DFT results

1. adatom-reconstructed clean Si(111)-2×2, reaction Sb(CH3)3(g) → Sb(CH3)2* + CH3* (dissociative adsorption; Sb(CH3)2 goes to the Si rest atom and CH3 to the Si adatom) at an adatom and the nearest rest atom (bare Si and bare Si), 1.54 nm² cell: RPBE//r2SCAN+rVV10 (remark: r2SCAN+rVV10 missed its lab check on barriers; a spin crossing wasn't calculated; the path was followed in a higher electronic state) ETS relative to separated reactants 0.68 eV, energy barrier of the reverse step 2.30 eV
2. α-cristobalite SiO₂(101) surface with a single-silanol density of 4.9 nm⁻², reaction O-AlEt2* + O3 → O-AlEt(CH2CH2-OOOH)* (oxidant's insertion; following O-H* + AlEt3 → O-AlEt2* + C2H6; the grafted Al is bonded to one O and one OH of the surface), 1.63 nm² cell: rev-vdW-DF2//r2SCAN+rVV10 (remark: not checked against measurements; a higher saddle may lie on the way; a lower path may exist; a spin crossing wasn't calculated; one determinant describes ozone poorly) ETS relative to separated reactants -0.58 eV, reverse barrier from an intermediate 1.65 eV
3. Si₄₀C₄₄H₆₀ model of a-SiC:H at 42 at% H, reaction Si-H + H2S → Si-SH + H2 of one molecule with one Si-H bond, at one 1.5 Å bond picked for a low transition state, with the attacked Si bonded to 1 H and 3 C, and the leaving H to 1 Si: PBE0-D3(BJ) on r2SCAN+rVV10 geometries (remark: barely checked against measurements; the glass is a bond-switching model; probably about 0.2 eV too low, to judge by coupled cluster on molecules) transition-state energy relative to the gas-phase molecule and pristine glass 1.47 eV, barrier height from the molecule's lowest-energy configuration adjacent to the bond 1.62 eV
4. fluorosilicate glass (SiOF) with 7% F (modelled as Si36F8O68), reaction Si-O + H2S → Si-SH + H-O of one molecule with one Si-O bond, at one 1.63 Å bond picked for a low transition state, with the attacked Si bonded to 4 O, and the leaving O to 2 Si at an angle of 132° to the bond: r2SCAN on r2SCAN+rVV10 geometries (remark: barely checked against measurements; the glass is a bond-switching model; probably about 0.2 eV too low, to judge by coupled cluster on molecules; the highest of 2 saddles) transition-state energy relative to the gas-phase molecule and pristine glass 1.59 eV, barrier height from the molecule's lowest-energy configuration adjacent to the bond 1.77 eV
5. amorphous Si₅₂N₅₆H₁₆ (a model of Si-rich SiN:H at 13 at.% H concentration), reaction Si-N + HBr → Si-Br + H-N of one molecule with one Si-N bond, at one 1.78 Å bond picked for a low transition state, with the attacked Si bonded to 3 N and 1 Si, and the leaving N to 3 Si at angles of 103° and 113° to the bond: r2SCAN on r2SCAN+rVV10 geometries (remark: barely checked against measurements; the glass is a bond-switching model; probably about 0.2 eV too low, to judge by coupled cluster on molecules; the attacked bond doesn't fully break) transition-state energy relative to the gas-phase molecule and pristine glass 0.10 eV
6. ZnSnO₃ with an amorphous structure, reaction Zn-O + NH3 → Zn-NH2 + H-O of one molecule with one Zn-O bond, mean over 3 typical bonds: r2SCAN+rVV10 (remark: barely checked against measurements; a learned potential made the glass; probably about 0.2 eV too low, to judge by coupled cluster on molecules; the search is unsure in glasses with a metal; at some sites it includes a lasting rearrangement of the glass; at some sites the energy may include a settling of the glass) transition-state energy relative to the gas-phase molecule and pristine glass 1.68 eV
7. β-Si3N4(10-10) with 4.5 NH2 and 4.5 NH per nm², etch step (*N)3SiF + HCl(g) → (*N)2SiClF + *NH (HCl breaking the Si-N back bond), 1.32 nm² cell: HSE06-D3(BJ)//r2SCAN+rVV10 with a ωB97M-V cluster correction (remark: r2SCAN+rVV10 missed its lab check on barriers; a higher saddle may lie on the way) TS energy relative to isolated reactants 0.94 eV, Ea (reverse) 0.44 eV
8. H-containing amorphous SiOCN (11 at.% H, simulated as Si₄₀O₄₀N₁₈C₁₀H₁₄), reaction Si-O + HCl → Si-Cl + H-O of one molecule with one Si-O bond, at one 1.66 Å bond picked as typical, with the attacked Si bonded to 2 O, 1 N and 1 C, and the leaving O to 2 Si at an angle of 120° to the bond: PBE0-D3(BJ) on r2SCAN+rVV10 geometries (remark: barely checked against measurements; the glass is a bond-switching model; probably about 0.2 eV too low, to judge by coupled cluster on molecules; the highest of 2 saddles) transition-state energy relative to the gas-phase molecule and pristine glass 2.00 eV, barrier height from the molecule's lowest-energy configuration adjacent to the bond 2.12 eV
9. amorphous Al2SiO5, reaction Al-O + H2 → Al-H + H-O of one molecule with one Al-O bond, at one 1.76 Å bond picked as typical, with the attacked Al bonded to 4 O, and the leaving O to 3 Al at angles of 114° and 128° to the bond: PBE0-D3(BJ) on r2SCAN+rVV10 geometries (remark: barely checked against measurements; a learned potential made the glass; probably about 0.2 eV too low, to judge by coupled cluster on molecules; the search is unsure in glasses with a metal; the attacked bond doesn't fully break; a higher saddle may lie on the way) transition-state energy relative to the gas-phase molecule and pristine glass 2.43 eV, barrier height from the molecule's lowest-energy configuration adjacent to the bond 2.48 eV
10. porous low-k organosilicate glass (SiCOH) with two methyl groups per three Si atoms (simulated as Si₂₇C₁₈O₄₅H₅₄), reaction Si-CH3 + CH3OH → Si-OCH3 + CH4 of one molecule with one Si-CH3 bond, at one 1.84 Å bond picked for a low transition state, with the attacked Si bonded to 3 O and 1 C, and the leaving C to 3 H and 1 Si at angles of 110°, 111° and 111° to the bond: r2SCAN+rVV10 (remark: barely checked against measurements; the glass is a bond-switching model; probably about 0.2 eV too low, to judge by coupled cluster on molecules) transition-state energy relative to the gas-phase molecule and pristine glass 1.49 eV, barrier height from the molecule's lowest-energy configuration adjacent to the bond 2.01 eV
11. a-SiO_x with x = 1.5 (simulation cell: Si₄₄O₆₆), reaction Si-O + NH3 → Si-NH2 + H-O of one molecule with one Si-O bond, at one 1.61 Å bond picked as typical, with the attacked Si bonded to 4 O, and the leaving O to 2 Si at an angle of 165° to the bond: r2SCAN on r2SCAN+rVV10 geometries (remark: barely checked against measurements; the glass is a bond-switching model; probably about 0.2 eV too low, to judge by coupled cluster on molecules) transition-state energy relative to the gas-phase molecule and pristine glass 2.23 eV
12. low-k organosilicate glass (SiCOH) with a 1:3 CH3:Si ratio (Si₃₀C₁₀O₅₅H₃₀ supercell), reaction Si-CH3 + H2S → Si-SH + CH4 of one molecule with one Si-CH3 bond, lowest found in a search over such bonds: PBE0-D3(BJ) on r2SCAN+rVV10 geometries (remark: barely checked against measurements; the glass is a bond-switching model; probably about 0.2 eV too low, to judge by coupled cluster on molecules) transition-state energy relative to the gas-phase molecule and pristine glass 2.02 eV
13. Zn₂SiO₄ with an amorphous structure, reaction Si-O + NH3 → Si-NH2 + H-O of one molecule with one Si-O bond, at one 1.65 Å bond picked for a low product, with the attacked Si bonded to 4 O, and the leaving O to 1 Si and 2 Zn at angles of 119° and 123° to the bond: PBE0-D3(BJ) on r2SCAN+rVV10 geometries (remark: barely checked against measurements; a learned potential made the glass; other bonds change too; probably about 0.2 eV too low, to judge by coupled cluster on molecules; the search is unsure in glasses with a metal) transition-state energy relative to the gas-phase molecule and pristine glass 1.70 eV
14. amorphous GeSe, reaction Ge-Se + H2 → Ge-H + H-Se of one molecule with one Ge-Se bond, lowest found in a search over such bonds: PBE0-D3(BJ) on r2SCAN+rVV10 geometries (remark: barely checked against measurements; a learned potential made the glass; probably about 0.2 eV too low, to judge by coupled cluster on molecules; a higher saddle may lie on the way) transition-state energy relative to the gas-phase molecule and pristine glass 0.93 eV
15. fluorinated bixbyite In2O3(111), with 3.4 F per nm², ligand transfer F* + AlCl(CH3)2 → CH3* + AlFCl(CH3), which hands CH3 to a top In atom (originally bonded to 3 O and 3 F; already with 2 CH3 in place of as many F; already 2.7 Å from its original site), 1.78 nm² cell: ωB97M-V//r2SCAN+rVV10 (remark: r2SCAN+rVV10 missed its lab check on barriers; the barrier may be largely the molecule's release from another site) transition state energy with respect to the separated reactants -0.94 eV
16. TiO₂ with an amorphous structure, reaction Ti-O + CH3OH → Ti-OCH3 + H-O of one molecule with one Ti-O bond, at one 1.96 Å bond picked as typical, with the attacked Ti bonded to 6 O, and the leaving O to 3 Ti at angles of 99° and 102° to the bond: r2SCAN on r2SCAN+rVV10 geometries (remark: barely checked against measurements; a learned potential made the glass; other bonds change too; probably about 0.2 eV too low, to judge by coupled cluster on molecules; the search is unsure in glasses with a metal; the attacked bond doesn't fully break) transition-state energy relative to the gas-phase molecule and pristine glass 4.30 eV
17. La₂O₃ with an amorphous structure, reaction La-O + H2O → La-OH + H-O of one molecule with one La-O bond, at one 2.45 Å bond picked for a low transition state, with the attacked La bonded to 6 O, and the leaving O to 4 La at angles of 91°, 102° and 152° to the bond: PBE0-D3(BJ) on r2SCAN+rVV10 geometries (remark: barely checked against measurements; a learned potential made the glass; other bonds change too; probably about 0.2 eV too low, to judge by coupled cluster on molecules; the search is unsure in glasses with a metal; the attacked bond doesn't fully break) transition-state energy relative to the gas-phase molecule and pristine glass -1.41 eV
18. As₂Se₃ with an amorphous structure, reaction Se-Se + H2 → Se-H + H-Se of one molecule with one Se-Se bond, mean over 3 typical bonds: r2SCAN on r2SCAN+rVV10 geometries (remark: barely checked against measurements; a learned potential made the glass; probably about 0.2 eV too low, to judge by coupled cluster on molecules; many such bonds gave no path) transition-state energy relative to the gas-phase molecule and pristine glass 1.72 eV, barrier height from the molecule's lowest-energy configuration adjacent to the bond 1.25 eV
19. clean InN(0001)-(2×2) with In adatoms, reaction N2H4(g) → NH2* + NH2* (dissociative adsorption; NH2 goes to the In rest atom and NH2 to the In adatom) at an adatom and the nearest rest atom (bare In and bare In), 1.30 nm² cell: rev-vdW-DF2//r2SCAN+rVV10 (remark: r2SCAN+rVV10 missed its lab check on barriers; a structure isn't fully relaxed; its electronic state is in doubt) ETS relative to separated reactants -0.89 eV
20. borophosphosilicate glass with a 3:2:14 molar ratio of boron to phosphorus to silicon (model composition Si₂₈B₆P₄O₇₅), reaction Si-O + HBr → Si-Br + H-O of one molecule with one Si-O bond, at one 1.62 Å bond picked for a low transition state, with the attacked Si bonded to 4 O, and the leaving O to 2 Si at an angle of 137° to the bond: r2SCAN on r2SCAN+rVV10 geometries (remark: barely checked against measurements; the glass is a bond-switching model; probably about 0.2 eV too low, to judge by coupled cluster on molecules) transition-state energy relative to the gas-phase molecule and pristine glass 1.21 eV, barrier height from the molecule's lowest-energy configuration adjacent to the bond 1.30 eV
21. amorphous SiOₓ with x = 1.75 (modelled as Si40O70), reaction Si-Si + HCl → Si-Cl + H-Si of one molecule with one Si-Si bond, at one 2.29 Å bond picked as typical, with the attacked Si bonded to 3 O and 1 Si, and the leaving Si to 3 O and 1 Si at angles of 108°, 109° and 111° to the bond: r2SCAN+rVV10 (remark: barely checked against measurements; the glass is a bond-switching model; other bonds change too; probably about 0.2 eV too low, to judge by coupled cluster on molecules) transition-state energy relative to the gas-phase molecule and pristine glass 1.64 eV, barrier height from the molecule's lowest-energy configuration adjacent to the bond 2.07 eV
22. SiCO glass without hydrogen (carbon content 9 at.%, represented by Si₄₂C₁₀O₆₄), reaction Si-C + HBr → Si-Br + H-C of one molecule with one Si-C bond, at one 1.89 Å bond picked as typical, with the attacked Si bonded to 2 O and 2 C, and the leaving C to 4 Si at angles of 82°, 112° and 120° to the bond: rev-vdW-DF2 on r2SCAN+rVV10 geometries (remark: barely checked against measurements; the glass is a bond-switching model; probably about 0.2 eV too low, to judge by coupled cluster on molecules) transition-state energy relative to the gas-phase molecule and pristine glass 2.94 eV, barrier height from the molecule's lowest-energy configuration adjacent to the bond 3.37 eV
23. amorphous HfAl2O5, reaction Hf-O + NH3 → Hf-NH2 + H-O of one molecule with one Hf-O bond, at one 3.89 Å bond picked for a low transition state, with the attacked Hf bonded to 6 O, and the leaving O to 1 Al and 2 Hf at angles of 64°, 67° and 134° to the bond: r2SCAN on r2SCAN+rVV10 geometries (remark: barely checked against measurements; a learned potential made the glass; other bonds change too; probably about 0.2 eV too low, to judge by coupled cluster on molecules; the search is unsure in glasses with a metal; the attacked bond doesn't fully break; a higher saddle may lie on the way; counted from a lower form of the glass) transition-state energy relative to the gas-phase molecule and pristine glass 0.24 eV
24. low-k organosilicate glass (SiCOH) with a 1:1 CH3:Si ratio (Si₂₂C₂₂O₃₃H₆₆ supercell), reaction Si-CH3 + CH3OH → Si-OCH3 + CH4 of one molecule with one Si-CH3 bond, at one 1.85 Å bond picked for a low transition state, with the attacked Si bonded to 2 O and 2 C, and the leaving C to 3 H and 1 Si at angles of 111°, 111° and 112° to the bond: PBE0-D3(BJ) on r2SCAN+rVV10 geometries (remark: barely checked against measurements; the glass is a bond-switching model; probably about 0.2 eV too low, to judge by coupled cluster on molecules) transition-state energy relative to the gas-phase molecule and pristine glass 1.55 eV, barrier height from the molecule's lowest-energy configuration adjacent to the bond 1.86 eV